We ran optB88-vdW on trigonal MoRuIrO6 [P3m1] (remark: doubtful: it includes the strain energy of another functional's geometry) and found that its heat of formation is -1.3 eV atom⁻¹. When monoclinic SrAgBiSe3 (010) [P2_1/m] (10.4 Å film) is calculated with HISS+SOC, the calculated E_gap is 1.9 eV.